Computed values

r²SCAN gives the (11-20) surface of La4Zn3Ga (R-3m) (13.1 Å film) (remark: doubtful: the cell's symmetry or starting geometry may have kept it from a lower structure) a surface energy of 0.84 J/m².
HSE06 predicts that a neutral O vacancy (site 2 of 8) in Mg7ZnO8 (Cm) (32-atom cell) has a calculated max. energy gap near EF of 2.877 eV and a calculated energy separation between the highest filled and lowest empty states of 2.877 eV.
r²SCAN gives a neutral Zn interstitial in tetragonal ZnNi2Se4 (I41/amd) (28-atom cell, from the pure elements) (remark: doubtful: a label or description may not fit the structure that was computed) an energy of formation of 0.06 eV.
mBEEF gives rhombohedral NaLa2FeO6 (R-3) a highest spin magnetic moment among all atomic sites of 2.482 μ_B.
vdW-DF3-opt1 gives a cubic SrTl3(111) slab (Pm-3m) (11.3 Å film) (remark: doubtful: the cells may differ in a second way, such as a distortion that only some of them made, so their differences needn't come from the stated change) an electronic density of states near the Fermi level (within about 0.2 eV) of 0.836 states/eV per atom.
SevenNet-0 (machine-learned potential) predicts that Pd incorporated on the Ag sublattice in rhombohedral Ca3Ag2Al7 (R-3m) (1 in 8) has a substitution energy of -1.29 eV.
r²SCAN predicts that cubic MgYAuAg (F-43m) has an electronic density of states near the Fermi level (within about 0.2 eV) of 0.585 states/eV per atom, a Fermi velocity averaged over the Fermi surface of 6.297 10⁵ m/s, a Hill shear modulus of 18.62 GPa, an E_VRH of 51.94 GPa, a C11 of 107.7 GPa and a C12 of 69.31 GPa.
HSE06+D3(BJ) predicts that a neutral Se-on-Pt antisite (site 1 of 3) in Pt5S4Se6 (P-3m1) (45-atom cell) has a calculated max. energy gap near EF of 0.549 eV and a calculated energy separation between the highest filled and lowest empty states of 0.549 eV.
MS-B86bl gives a two-dimensional (2D) nanosheet of Ag2TcBr6 an electronic density of states near the Fermi level (within about 0.4 eV) of 0.855 states/eV per atom.
As measured, MgTe (phase not stated) has a band gap of 3.49 eV. rMS-RPBEl gives B8 MgTe a calculated max. energy gap near EF of 1.205 eV and a calculated energy separation between the highest filled and lowest empty states of 1.205 eV.
HSE06+D3(BJ) gives a two-dimensional (2D) nanosheet of monoclinic Ga3SeS2 (Cm) (2 layers) a calculated bandgap of 2.72 eV.
r²SCAN predicts that the neutral Rb vacancy in tetragonal RbCl2 (I4/mmm) (30-atom cell, Rb-rich) has an energy of formation of 5.56 eV.
r²SCAN gives a neutral Al vacancy in ScIn2AlN4 (P3m1) (32-atom cell) a net magnetic moment of the simulation cell (spin only) of 3 μ_B.
GGA-PBEsol gives a monoclinic Sc2PtSn(010) slab (P21/m) (4.4 Å film) an E_vac − E_VBM of 3.51 eV.
r²SCAN gives P incorporated on the N sublattice (site 3 of 3) in hexagonal Nb2W5C2N5 (P-6m2) (6.67% P) a unit-cell edge length a of 2.929 Å, a cell parameter along the c axis of 20.10 Å, a ⟨d⟩ from the doped site to its 6 NNs of 2.337 Å and a relative variation of the volume per atom of 2.032 %.
TPSS gives cubic TiRhP (F-43m) a V/N of 15.7 Å³/atom.
HSEsol predicts that tetragonal Zn4Cd2SnO8 (I4/mmm) has a calculated bandgap of 1.34 eV.
HSE06 predicts that ZrNi2Si2 (I4/mmm) (remark: doubtful: it includes the strain energy of another functional's geometry) has a formation energy of -0.88 eV atom⁻¹.
r²SCAN gives the neutral C vacancy in hexagonal Ta3GaC2 (P63/mmc) (48-atom cell, from the pure elements) an energy of formation of 1.97 eV.
GGA-PBEsol predicts that tetragonal Cd5SSe4 (I-4m2) has a C13 of 47.76 GPa, a C33 of 65.25 GPa, a C44 of 22.92 GPa, a VRH Poisson's ratio of 0.366, a polycrystalline longitudinal elastic wave velocity vl of 3.685 km/s and a vt (polycrystal) of 1.693 km/s.
LDA gives the neutral Sc vacancy (site 2 of 4) in monoclinic Sc7GaN8 (C2/m) (32-atom cell) (remark: doubtful) a net magnetic moment of the simulation cell (spin only) of 0.413 μ_B and a highest spin magnetic moment among all atomic sites of 0.128 μ_B.
r²SCAN predicts that Si substituting for O (4-fold site) in tetragonal SrTiO3 (I4/mcm) (1 in 24) has a net magnetic moment of the simulation cell (spin only) of 2 μ_B and a highest spin magnetic moment among all atomic sites of 0.645 μ_B.
optB86b-vdW predicts that the (100) surface of SrAgZn2In (Imm2) (8.6 Å film) (remark: doubtful: it includes the strain energy of another functional's geometry) has a surface energy of 0.87 J/m².
GGA-PBEsol gives a neutral Ca vacancy in SrCaAuSi3 (Fmmm) (24-atom cell, from the pure elements) an energy of formation of 3.45 eV.